First-principles data

compound; space group; case; method; remark; VBM depth below vacuum [eV]; measured
2H-SnS2; P-3m1; ultrathin sheet, number of layers: 2; HSE06@PBE; -; 7.29; SnS2 (P-3m1): ionisation energy = 6.44 eV (single crystal, 300 K, slight surface contamination, possible band bending, XPS)
alpha-quartz SiO2(0001) surface; -; film 9.1 angstroms in thickness; HSE06@PBE; -; 9.73; SiO2 (amorphous): ionisation energy = 9.4 eV
Sb2STe2(010) surface; C2/m; film 8.3 angstroms in thickness; revPBE+D3(BJ); -; 4.94; -
InSb(110) surface; -; film 7.0 angstroms in thickness; HSEsol; -; 5.04; ionisation energy = 4.77 eV (single crystal, (110) face, 300 K, p-type, 5e14 cm-3, photoelectric emission)
SnSb2Te4; R-3m; ultrathin sheet, number of layers: 2; HSEsol; -; 4.95; -
Mg2Ge3O8; C2/m; (100) surface, 14.6 Å film; PBE+D3(BJ); -; 5.45; -
chalcopyrite CuGaSe2; I-42d; (110) surface, 7.9 Å film; DFT (LDA); -; 5.34; -
ScInO3(11-20) surface; R3c; film 5.4 angstroms in thickness; HSE03; -; 7.30; -
GeSe2; Pa-3; (110) surface, 4.8 Å film; DFT-PBEsol; -; 5.00; -
ordered Si1.5Ge0.5C(110) surface; C222_1; film 4.5 angstroms in thickness; HSE03; doubtful: the step to a band edge, which was taken from another method's bands, may not hold here; 4.31; -
AlN(11-20) surface; -; film 7.8 angstroms in thickness; DFT (LDA); -; 5.90; AlN (P63mc): ionisation energy = 9.5 eV (air-exposed epitaxial film, unchanged after sputter and anneal, synchrotron ARUPS)
CuAlTe2; I-42d; (110) surface, 8.5 Å film; PBE+D3(BJ); -; 4.97; -
β-Ga2O3; C2/m; (100) surface, 6.1 Å film; DFT-r2SCAN; -; 7.42; -
ordered HgSe0.5Te0.5(11-20) surface; P3m1; film 9.1 angstroms in thickness; DFT-HSE06; -; 5.79; -
wurtzite AgBr(11-20) surface; -; film 8.7 angstroms in thickness; PBE0+D3(BJ); -; 7.31; AgBr (Fm-3m): ionisation energy = 6 eV (photoemission threshold)
SnP2S6; R3; sheet, 1 layer; optB88-vdW; -; 6.15; -